r2SCAN+rVV10 gives Cr substituting for Pt in Bi2Pt2O7 (space group Fd-3m) (1 in 8) (remark: doubtful: the moment doesn't fit the electron count, so bands are partly filled on this k-mesh) a net spin magnetisation per cell of 2.113 μB and a largest atomic spin magnetic moment of 2.318 μB.
LDA gives a neutral missing Sb atom (v_Sb) in rhombohedral InSbGeTe₄ (space group R3m, no. 160) (supercell of 28 atoms) (remark: doubtful) a net spin magnetisation per cell of 0.002 μB and a largest atomic spin magnetic moment of 0.000 μB.
GGA-PBEsol gives a neutral missing K atom (v_K) (site 2 of 2) in rhombohedral K₂SnTeO₆ (space group R3, no. 146) (supercell of 40 atoms) a net spin magnetisation per cell of 1 μB and a largest atomic spin magnetic moment of 0.064 μB.
LDA gives Ge substituting for Al (site 4 of 5) in GaAl5P5As (space group P3m1) (1 in 20) (remark: doubtful: the moment doesn't fit the electron count, so bands are partly filled on this k-mesh) a net spin magnetisation per cell of 0.510 μB and a largest atomic spin magnetic moment of 0.040 μB.
MS-B86bl gives the neutral H interstitial (Hᵢ) in trigonal RbNaPtF₆ (space group P312, no. 149) (supercell of 27 atoms) a net spin magnetisation per cell of 1 μB and a largest atomic spin magnetic moment of 0.607 μB.
r2SCAN+rVV10 gives a substitutional Pb impurity at the In site (Pb_In) in monoclinic MgInF₅ (space group C2/c, no. 15) (on 1 of 4 sublattice sites) a net spin magnetisation per cell of 1 μB and a largest atomic spin magnetic moment of 0.235 μB.
r²SCAN predicts that a substitutional Mg impurity at the Ni site (Mg_Ni) in cubic nickel orthosilicate (space group Fd3̄m, no. 227) (on 1 of 8 sublattice sites) has a net spin magnetisation per cell of 14 μB and a largest atomic spin magnetic moment of 1.682 μB.
r²SCAN gives a neutral In-on-As antisite (In_As) (site 6 of 7) in triclinic In₅Al₂As₇ (space group P1, no. 1) (supercell of 28 atoms) (remark: doubtful) a net spin magnetisation per cell of 0.461 μB and a largest atomic spin magnetic moment of 0.060 μB.
B1WC gives a substitutional Bi impurity at the Te site (Bi_Te) (site 2 of 4) in monoclinic CdZn₆Se₃Te₄ (space group Cm, no. 8) (on 1 of 12 sublattice sites) (remark: doubtful) a net spin magnetisation per cell of 0.000 μB and a largest atomic spin magnetic moment of 0.000 μB.
GGA-PBEsol gives K substituting for Ti in ilmenite NiTiO3 (space group R-3) (1 in 8) (remark: not the ground state) a net spin magnetisation per cell of 13 μB and a largest atomic spin magnetic moment of 1.493 μB.
GGA-PBEsol gives a substitutional Hg impurity at the Al site (Hg_Al) (site 6 of 6) in monoclinic alumina (space group Pm, no. 6) (on 1 of 12 sublattice sites) a net spin magnetisation per cell of 1 μB and a largest atomic spin magnetic moment of 0.238 μB.
RS-DDH gives Pd substituting for As (6-fold site) in As2Se3 (space group C2/m) (1 in 12) a net spin magnetisation per cell of 0.997 μB and a largest atomic spin magnetic moment of 0.334 μB.
HSE12 predicts that a substitutional Sb impurity at the Nb site (Sb_Nb) in trigonal NbMoSeTe₃ (space group P3m1, no. 156) (on 1 of 4 sublattice sites) has a net spin magnetisation per cell of 0.000 μB and a largest atomic spin magnetic moment of 0.000 μB.
r2SCAN+D4 gives C substituting for N (site 2 of 5) in CsSrN9 (space group C2/c) (1 in 36) a net spin magnetisation per cell of 1 μB and a largest atomic spin magnetic moment of 0.291 μB.
r²SCAN predicts that Cl substituting for S (site 5 of 10) in AgZn3InS5 (space group P1) (1 in 20) has a net spin magnetisation per cell of 1 μB and a largest atomic spin magnetic moment of 0.245 μB.
r2SCAN+rVV10 predicts that a substitutional Zn impurity at the Sb site (Zn_Sb) in stibioclaudetite (SbAsO₃) (on 1 of 8 sublattice sites) has a net spin magnetisation per cell of 1 μB and a largest atomic spin magnetic moment of 0.149 μB.
r²SCAN gives Sn substituting for Al (site 2 of 2) in ScAl2GaO6 (space group R3) (1 in 8) a net spin magnetisation per cell of 0.999 μB and a largest atomic spin magnetic moment of 0.320 μB.
r²SCAN gives a substitutional Cu impurity at the Ni site (Cu_Ni) (site 1 of 3) in orthorhombic Fe₃CoPtNi₃ (space group Fmmm, no. 69) (with 16.7% copper) (remark: doubtful) a net spin magnetisation per cell of 25.17 μB.
r²SCAN predicts that a neutral missing P atom (v_P) (site 1 of 3) in trigonal ordered GaP₀.₇₅Sb₀.₂₅ (space group P3m1, no. 156) (supercell of 32 atoms) (remark: doubtful: the moment doesn't fit the electron count, so bands are partly filled on this k-mesh) has a net spin magnetisation per cell of 0.561 μB and a largest atomic spin magnetic moment of 0.097 μB.
r²SCAN gives a neutral In vacancy (6-fold site) in Ba2In2O5 (space group Pmm2) (36-atom cell) a net spin magnetisation per cell of 3 μB and a largest atomic spin magnetic moment of 0.596 μB.
MS0 gives a neutral Al interstitial (Alᵢ) in hexagonal Ba₃AlN₃ (space group P6₃/m, no. 176) (supercell of 42 atoms) a net spin magnetisation per cell of 1 μB and a largest atomic spin magnetic moment of 0.077 μB.
GGA-PBEsol predicts that a substitutional Al impurity at the Ge site (Al_Ge) in rhombohedral NiIn₂GeO₆ (space group R3, no. 146) (on 1 of 4 sublattice sites) has a net spin magnetisation per cell of 7 μB and a largest atomic spin magnetic moment of 1.546 μB.
GGA-PBEsol gives Sn substituting for Bi in NaMnBi (space group P4/nmm) (1 in 8) (remark: doubtful) a net spin magnetisation per cell of 0.118 μB and a largest atomic spin magnetic moment of 3.803 μB.
rVV10 predicts that a neutral missing P atom (v_P) (next to 4 B) in triclinic Al₃B₅N₅P₃ (space group P1, no. 1) (supercell of 32 atoms) has a net spin magnetisation per cell of 1 μB and a largest atomic spin magnetic moment of 0.117 μB.